Simulation summary

Calculations on ordered Mg0.2Zn0.8S (space group Imm2, orthorhombic) with r2SCAN yield a formation energy from the elements of -1.1 eV atom⁻¹.

With r²SCANh, we obtain for HfNiGe (space group F-43m) a calculated smallest direct gap of 1.95 eV, a calculated band gap with SOC of 0.94 eV, a density of 10.50 g/cm^3 and a formation energy ΔE_cp relative to the most competing phases of -121 meV atom⁻¹.

Calculations on Ag32ClN15O16S8 (space group P1, triclinic) with r²SCANh yield a formation energy from the elements of -0.1 eV atom⁻¹.

With r2SCAN, we obtain for the Ni5Sc3Sn5Zr2(1 5 2) surface (space group Imm2, orthorhombic) (non-spin-polarized) a surface energy γ of 1.6 J m-2.

With r2SCAN, we obtain for CdZn2F6 (space group Pnma) a magnetic moment of 0.0 Bohr magnetons per atom.

With r²SCAN+rVV10, we obtain for Mg4Ge2Te3 (space group P63/mmc) a formation energy from the elements of -0.6 eV atom⁻¹.

Calculations on HfMgO3 (space group R-3, rhombohedral) (elements: metals) with r2SCAN yield a lowest energy change on exchanging the positions of two dissimilar atoms of 0.49 eV.

With HSE06, we obtain for NaNi4O15Sr6 (space group R32, rhombohedral) a calculated bandgap energy of 0.0 eV.

With HSE06, we obtain for O4RhTa (space group Cmmm, orthorhombic) a calculated smallest direct gap of 1.21 eV and a calculated band gap with SOC of 1.27 eV.

Calculations on CrRh2Te4 (space group C2/m, monoclinic) with r2SCAN yield a shear elastic modulus of 35 GPa and an E of 90 GPa.

With r2SCAN, we obtain for SiS2 (space group C2/c) a shear elastic modulus of 8 GPa and an E of 20 GPa.

Calculations on BaCHF2 (space group P-1, triclinic) with r²SCAN+rVV10 yield a compression modulus of 53 GPa.